Simulation summary

When rhombohedral B3Al2As4Sb (R3m, no. 160) is calculated with PET-OMat-S (machine-learned potential), the bulk modulus K is 87 GPa.
When Ni4Mg3In5 (P-43m) is calculated with PET-OMat-S (machine-learned potential), the bulk modulus K is 66 GPa.
We ran PET-OMat-S+D3(BJ) (machine-learned potential) on tetragonal CuTlI4 (I-4, no. 82) and found that its bulk modulus K is 14 GPa.
We ran SevenNet-l3i5 (machine-learned potential) on Y2LaInO (P4/mmm) and found that its bulk modulus K is 84 GPa.
We ran rVV10 on rhombohedral Pb2BiNbO6 (R3, no. 146) and found that its bulk modulus K is 79 GPa.
We ran HSE06 on rhombohedral ordered ZrS1.75Te0.25 (R3m, no. 160) and found that its bulk modulus K is 42 GPa.
When tetragonal CuHf2Bi3 (P-4m2, no. 115) is calculated with GGA-PBEsol, the bulk modulus K is 92 GPa.
We ran BEEF-vdW on trigonal SrGaAs (P3m1, no. 156) and found that its bulk modulus K is 36 GPa.
When orthorhombic CoRh (Amm2, no. 38) is calculated with r²SCAN (remark: doubtful), the bulk modulus K is 232 GPa.
When trigonal ZnLaPt2Al2 (P-3m1, no. 164) is calculated with GGA-PBEsol, the bulk modulus K is 113 GPa.
When trigonal Au9CdIn2 (P-3m1, no. 164) is calculated with GGA-PBEsol, the bulk modulus K is 145 GPa.
When RuGa2Al6 (P-62m) is calculated with PET-OMat-S (machine-learned potential), the bulk modulus K is 86 GPa.
When AlInNb2O8 (P2) is calculated with SevenNet-l3i5+D3(BJ) (machine-learned potential), the bulk modulus K is 186 GPa.
We ran MEAM (force field) on rhombohedral Pt3Cu2 (R-3m, no. 166) and found that its bulk modulus K is 210 GPa.
When trigonal ScAlPAs (P3m1, no. 156) is calculated with GGA-PBEsol, the bulk modulus K is 68 GPa.
We ran rVV10 on triclinic I8BrCl3 (P1, no. 1) and found that its bulk modulus K is 13 GPa.
We ran rVV10 on monoclinic ordered Zr1.5Ti0.5PSe2 (Pm, no. 6) and found that its bulk modulus K is 51 GPa.
When chalcopyrite BeSnAs2 (I-42d) is calculated with PET-OMAD-S (machine-learned potential), the bulk modulus K is 63 GPa.
When orthorhombic LiBaSrCuO4 (Pmmm, no. 47) is calculated with SevenNet-l3i5 (machine-learned potential), the bulk modulus K is 77 GPa.
When TaW4Ru (P-3m1) is calculated with GGA-PBEsol, the bulk modulus K is 303 GPa.
We ran rev-vdW-DF2 on hexagonal Ba2PdAuP2 (P-6m2, no. 187) and found that its bulk modulus K is 66 GPa.
We ran r²SCAN on cubic HfSi (hafnium monosilicide) (Fm-3m, no. 225) and found that its bulk modulus K is 125 GPa.
We ran PET-MAD-S 1.6 (machine-learned potential) on tetragonal Fr2NbSeICl4 (I4mm, no. 107) and found that its bulk modulus K is 15 GPa.
When orthorhombic ordered Cd0.5Hg0.25Mg0.25S (Pmm2, no. 25) is calculated with GGA-PBEsol, the bulk modulus K is 60 GPa.